Simulation summary

optB88-vdW gives TiNbBi (P4/nmm, No. 129) a density of states N(E) averaged over approximately E$_F$ ± 0.2 eV of 0.584 states/eV per atom.
DFT-LDA predicts that W2Mn3Co (R-3m) (on the lattice of Nb2Mn3Co) has a density of states N(E) averaged over approximately E$_F$ ± 0.2 eV of 1.111 states/eV per atom.
DFT-LDA predicts that PbHgSeTe (P4mm, No. 99) (remark: doubtful) has a density of states N(E) averaged over approximately E$_F$ ± 0.2 eV of 0.486 states/eV per atom.
MS0 gives CuFeS$_2$ (P$\bar{4}$m2, No. 115) (remark: doubtful) a density of states N(E) averaged over approximately E$_F$ ± 0.2 eV of 0.649 states/eV per atom and an average Fermi velocity of 3.062 10⁵ m/s.